First-principles data

Al3Co3NbTa2Li3 in Imm2, orthorhombic by HSE06 → volume 12.7 Å³ per atom
Ga5N2As3 in C2, monoclinic, neutral nitrogen vacancy, 30-atom supercell by PBEsol → density of states within about 0.4 eV of the Fermi level 0.103 states/eV per atom
Sn4GeSi9 in Cm, monoclinic, neutral silicon vacancy (site 8 of 9), 42-atom supercell by r2SCAN (remark: doubtful: a label or description may not fit the structure that was computed) → density of states within about 0.4 eV of the Fermi level 0.152 states/eV per atom
ordered GaTe0.5Se0.5 in P6_3mc, hexagonal, two-dimensional structure, 2 layers thick by HLE16 (remark: doubtful) → electron affinity 5.74 eV